compound	symmetry	case	method	remark	result
LiLaIn6	P4/mmm	-	MACE-MPA-0 (machine-learned potential)	-	elastic constant C44 20.64 GPa
NaLi2F3	P2/m	+0.5% biaxial strain in the (010) plane	DFT-PBE	doubtful	hole effective mass (harmonic mean over directions) 2.636 mₑ